DFT results

r²SCAN+rVV10//rev-vdW-DF2 predicts that C₂H₅(ads) on (Co,Si)-terminated CoSi(100) (Si precoverage = 15.4 atoms/nm²) (slab area 1.17 × 10⁻¹⁴ cm² per cell) (remark: the same calculation in rev-vdW-DF2 missed its lab check on clean surfaces; the surface itself rearranges; the layer rearranges into a higher form than its reference, and a lower one may exist; the slab's lower magnetic state isn't used) has a formation energy relative to CH₄(g) and H₂(g) of 0.39 eV and a change in E_ads with respect to the pristine surface (positive = less strongly bound) of -0.36 eV.
PBE0-D3(BJ) on r²SCAN+rVV10 geometries gives the reaction Hf-O + H2O → Hf-OH + H-O of one molecule with one Hf-O bond in Hf₂Si₂O₅N₂ (amorphous) (one reaction site chosen for its low-lying saddle point, scissile bond 2.02 Å, target Hf with a first shell of 3 O and 2 N, leaving O shared by 3 Hf at 122° and 133° to the scissile bond) (remark: not checked against measurements; a learned potential made the glass; other bonds change too; the search is unsure in glasses with a metal) an initial-state energy (molecule next to the bond) referenced to the free gas and the bare glass of -1.67 eV.
PBE0-D3(BJ) predicts that the gas-phase reaction GaF2 → GaF + F has a reactant Ga-F distance to the leaving group of 1.749 Å, a sum of Wiberg-Mayer bond orders to the leaving ligand of 0.77, a relaxed force constant of the dissociating bond of 382 N/m, a Bader charge of the leaving ligand in the reactant of -0.70 e and a non-ZPE-corrected dissociation energy to fragments in their unrelaxed geometries of 286 kJ/mol.
rev-vdW-DF2 predicts that OH adsorbed on the Ir(111) surface precovered with 11.6 × 10^14 F atoms/cm² (slab area 1.03 × 10⁻¹⁴ cm² per cell) (remark: this method missed its lab check on clean surfaces) has a formation energy relative to H₂O(g) and H₂(g) of -0.25 eV and a change in E_ads with respect to the pristine surface (positive = less strongly bound) of -0.45 eV.
PBEsol ΔSCF on r²SCAN+rVV10 geometries predicts that an O atom (bonded to C and Si, and to Al of the surface) of intact adsorbed SiMe3(OMe) on bare NiAl(110) surface (at a coverage of 1.08/nm²) (remark: its lab check passed, but had no case like this; the hole is probably overscreened in this small cell) has an O 1s binding energy (referenced to the Fermi level, calibrated to one measured line) of 533.17 eV.
CCSD(T)//PBE0-D3(BJ) predicts that the gas-phase reaction AlHI2 → AlI2 + H (remark: not checked against measurements) has a ΔrH(298 K) of 336.8 kJ/mol.
HSE06 on r²SCAN geometries predicts that interstitial Cu in a-C:H (36 at.% H) (EF halfway between the valence and conduction band edges) (remark: not checked against measurements; the glass is a bond-switching model) has a stable charge state q of 0.00 e.
B2GP-PLYP-D3(BJ)//ωB97X-D3(BJ) predicts that the gas-phase dissociative electron attachment e⁻ + SiH(NiPr2) → SiH + NiPr2⁻ (remark: not checked against measurements) has a 0 K thermochemical limit for the reaction of 3.29 eV.
HSE06 hybrid DFT gives Zn_{Ga}–Hᵢ in IGZO in No. 10 (Ga and Zn ordered in rows, charge +1, spin 1/2, about C1 symmetry, nucleus: Zn with 5 O at 1.93 to 2.17 Å, part of the defect, 2.06 Å from the atom with the most spin) a ⁶⁷Zn electric quadrupole coupling e²qQ/h of 18.7 MHz, a η_EFG of 0.56, an atomic spin population (Voronoi partitioning) of -0.002 electrons, an atomic s spin population ρs (PAW sphere) of -0.003 electrons, a p-projected spin magnetization within the atom's PAW sphere of -0.005 electrons and a Nd↑ − Nd↓ in the atom's PAW sphere of 0.006 electrons.
r²SCAN on r²SCAN+rVV10 geometries predicts that an N atom (bonded to 2 C and Zr, and to Ru of the surface; one of 3 alike) of intact adsorbed ZrCp(NMe2)3 on clean Ru(0001) (at a coverage of 0.99/nm²) has a ground-state QTAIM charge of N of -1.21 e, a final-state partial charge on N from Bader analysis, including the charge of the core hole of -1.19 e and a core-hole-induced increase in the adsorbate's Bader electron count (overestimates CT) of 0.68.
RPBE on r²SCAN geometries gives neutral Vac_{V} in vanadium mononitride in No. 187 (element-rich limits at μi = μi(pure element) or where a vacancy formation energy reaches zero, other compounds neglected) (remark: not checked against measurements) an E_f (V-rich) of 4.03 eV and an E_f (N-rich) of 2.08 eV.
PBEsol on rescaled r²SCAN geometries (VASP) gives S substituting for P at the (111) coherent twin boundary in indium(III) phosphide in No. 216 (rotational twin, q = +1, referenced to the corresponding bulk site on the polar fault's low-energy side) (remark: not checked against measurements; uncertain by about 0.005 eV from the potential step across the fault) an E_site at d = 1.3 Å from the fault center (cation-face side, hexagonal layer) of -0.012 eV and an E_site (cubic stacking, 2.1 Å from the fault midplane toward the anion face) of 0.014 eV.